Formula, Case, Theory, Remark, Initial-state In 1s binding-energy shift (relative to its element's mean in the defect-free film) [eV], Initial-state In 1s binding-energy shift (relative to the same atom without the defect) [eV]
a-InGaZnO (In:Ga:Zn = 5:1:6), "In atom (bonded to 5 O; 3.18 Å from the defect) at an O vacancy holding one H (charge -1; as H on metal; the missing O was bonded to 3 In and 1 Zn; nearest metals Zn at 1.7 Å, In at 1.9 Å, In at 2.7 Å, Zn at 3.1 Å and In at 3.2 Å)", r2SCAN, "not checked against measurements; a learned potential made the glass; metals trap two of the electrons, and in HSE06 such forms are almost never as stable as charge +1; without the cell's charged background, about 0.2 eV higher per unit of positive charge; with the core hole its sign may differ", -0.18, -0.24
a-In2O3, "In atom (bonded to 6 O; 3.71 Å from the defect) at interstitial H (charge -1; as a hydroxyl; nearest metals In at 2.6 Å, In at 2.7 Å, In at 2.7 Å, In at 2.9 Å and In at 2.9 Å)", r2SCAN, "not checked against measurements; a learned potential made the glass; metals trap two of the electrons, and in HSE06 such forms are almost never as stable as charge +1; includes a lasting rearrangement of the glass; without the cell's charged background, about 0.2 eV higher per unit of positive charge; with the core hole its sign may differ", -0.41, 0.15
amorphous InGaZnO4 of low density (5.53 g/cm³), "In atom (bonded to 4 O and 1 H; to 5 O without the defect; 1.92 Å from the defect) at an O vacancy with one H 3.2 Å away (charge -1; as H on metal; the missing O was bonded to 3 In and 1 Ga; the metals nearest to the vacant site are Zn at 1.4 Å, In at 1.8 Å, In at 2.3 Å, Ga at 3.0 Å and Ga at 3.5 Å)", r2SCAN, "not checked against measurements; a learned potential made the glass; metals trap two of the electrons, and in HSE06 such forms are almost never as stable as charge +1; includes a lasting rearrangement of the glass; without the cell's charged background, about 0.2 eV higher per unit of positive charge; with the core hole its sign may differ", 0.30, 0.55
a-In-Zn-O (cation ratio In:Zn = 5:1), "In atom (bonded to 4 O; to 5 O without the defect; 3.33 Å from the defect) at interstitial H (charge -1; as a hydroxyl; nearest metals In at 2.6 Å, In at 3.0 Å, In at 3.0 Å, In at 3.3 Å and In at 3.3 Å)", r2SCAN, "not checked against measurements; a learned potential made the glass; the structure isn't a minimum in HSE06; it may ionize in a larger cell; metals trap two of the electrons, and in HSE06 such forms are almost never as stable as charge +1; includes a lasting rearrangement of the glass; without the cell's charged background, about 0.2 eV higher per unit of positive charge; with the core hole its sign may differ", 0.17, 0.28
amorphous In-Ga-Zn oxide (In:Ga:Zn = 2:3:1), "In atom (bonded to 5 O; to 6 O without the defect; 2.36 Å from the defect) at an O vacancy holding one H (charge -1; as H on metal; the missing O was bonded to 2 In and 1 Ga; nearest metals In at 1.6 Å, Ga at 2.4 Å, In at 2.4 Å, Ga at 2.8 Å and Zn at 3.1 Å)", r2SCAN, "not checked against measurements; a learned potential made the glass; metals trap two of the electrons, and in HSE06 such forms are almost never as stable as charge +1; without the cell's charged background, about 0.2 eV higher per unit of positive charge; with the core hole its sign may differ", 0.16, 0.34
a-InGaZnO (In:Ga:Zn = 3:1:1), "In atom (bonded to 6 O; 3.88 Å from the defect) at an O vacancy with one H 3.9 Å away (charge +1; as H on metal; the missing O was bonded to 1 In and 3 Zn; the metals nearest to the vacant site are Zn at 2.0 Å, Zn at 2.1 Å, Zn at 2.4 Å, In at 2.5 Å and In at 3.0 Å)", r2SCAN, "not checked against measurements; a learned potential made the glass; without the cell's charged background, about 0.2 eV higher per unit of positive charge; with the core hole its sign may differ", -0.13, 0.13
a-In-Zn-O (cation ratio In:Zn = 1:2), "In atom (bonded to 6 O; 3.91 Å from the defect) at an O vacancy holding one H (charge -1; as H on metal; the missing O was bonded to 1 In and 3 Zn; nearest metals Zn at 1.9 Å, Zn at 2.1 Å, In at 2.3 Å, Zn at 2.4 Å and Zn at 2.8 Å)", r2SCAN, "not checked against measurements; a learned potential made the glass; it may ionize in a larger cell; metals trap two of the electrons, and in HSE06 such forms are almost never as stable as charge +1; without the cell's charged background, about 0.2 eV higher per unit of positive charge; with the core hole its sign may differ", 0.19, -0.17
a-InGaZnO (In:Ga:Zn = 4:1:1), "In atom (with a share of the trapped electrons; neighbours O at 2.09, 2.11 and 2.15 Å; nearest metal In at 2.85 Å; 3.78 Å from the defect) at interstitial H (charge -1; as a hydroxyl; nearest metals Ga at 2.4 Å, In at 2.7 Å, In at 2.7 Å, In at 2.9 Å and In at 3.1 Å)", r2SCAN, "not checked against measurements; a learned potential made the glass; metals trap two of the electrons, and in HSE06 such forms are almost never as stable as charge +1; includes a lasting rearrangement of the glass; without the cell's charged background, about 0.2 eV higher per unit of positive charge; with the core hole its sign may differ", 0.93, 0.53
amorphous In-Ga-Zn oxide (In:Ga:Zn = 3:2:1), "In atom (bonded to 5 O; to 6 O without the defect; 2.63 Å from the defect) at an O vacancy (charge +2; the missing O was bonded to 4 In; nearest metals In at 2.3 Å, In at 2.5 Å, In at 2.6 Å, In at 2.9 Å and In at 3.2 Å)", r2SCAN, "not checked against measurements; a learned potential made the glass; without the cell's charged background, about 0.2 eV higher per unit of positive charge; with the core hole its sign may differ", -0.18, 0.21
a-In-Zn-O (cation ratio In:Zn = 2:1), "In atom (bonded to 5 O; 2.68 Å from the defect) at interstitial H (charge +1; as a hydroxyl; nearest metals Zn at 2.3 Å, Zn at 2.4 Å, In at 2.7 Å, Zn at 2.9 Å and In at 2.9 Å)", r2SCAN, "not checked against measurements; a learned potential made the glass; without the cell's charged background, about 0.2 eV higher per unit of positive charge; with the core hole its sign may differ", 0.16, 0.22
a-In-Ga-O (cation ratio In:Ga = 1:2), "In atom (neighbours O at 2.11, 2.19, 2.19, 2.24, 2.24, 2.38 and 2.51 Å; nearest metal Ga at 3.19 Å; 3.24 Å from the defect) at interstitial H (charge +1; as a hydroxyl; nearest metals Ga at 2.3 Å, Ga at 2.4 Å, In at 2.5 Å, Ga at 3.0 Å and In at 3.0 Å)", r2SCAN, "not checked against measurements; a learned potential made the glass; without the cell's charged background, about 0.2 eV higher per unit of positive charge; with the core hole its sign may differ", 0.45, 0.47
amorphous In-Ga oxide (In:Ga = 2:1), "In atom (with a share of the trapped electrons; neighbours O at 2.14, 2.29, 2.37 and 2.49 Å; H at 2.03 Å; nearest metal Ga at 2.77 Å; 1.65 Å from the defect) at an O vacancy holding one H (charge -1; as H on metal; the missing O was bonded to 1 In and 2 Ga; nearest metals In at 1.7 Å, Ga at 1.9 Å, Ga at 2.4 Å, In at 3.2 Å and Ga at 3.4 Å)", r2SCAN, "not checked against measurements; a learned potential made the glass; it may ionize in a larger cell; metals trap two of the electrons, and in HSE06 such forms are almost never as stable as charge +1; without the cell's charged background, about 0.2 eV higher per unit of positive charge; with the core hole its sign may differ", 0.36, -0.02
a-In-Zn-O (cation ratio In:Zn = 1:1), "In atom (bonded to 5 O; 3.86 Å from the defect) at an O vacancy (charge 0; the missing O was bonded to 3 In; nearest metals In at 2.0 Å, In at 2.3 Å, In at 2.6 Å, Zn at 3.2 Å and Zn at 3.3 Å)", r2SCAN, not checked against measurements; a learned potential made the glass; it may ionize in a larger cell; with the core hole its sign may differ, 0.61, 0.01